Crystal & Theory & Remark & Desorption rate constant at 200 °C, log10(k/s⁻¹) & Desorption rate constant at 300 °C, log10(k/s⁻¹) & Desorption rate constant at 400 °C, log10(k/s⁻¹) \\
\hline
C$_2$H$_4$ adsorbed on the ZrAl$_3$(110) surface, D0₂₃ structure, Al-terminated & detailed balance with unit sticking on optB88-vdW//rev-vdW-DF2 & the same calculation in rev-vdW-DF2 missed its lab check on binding energies & 5.6 & 7.5 & 8.8 \\
adsorbed C$_2$H$_4$ on the Al/Cu-terminated (001) facet of the η2 phase of CuAl (lattice parameters a > c > b) & detailed balance with unit sticking on rev-vdW-DF2 & this method missed its lab check on binding energies & 2.6 & 5.0 & 6.7 \\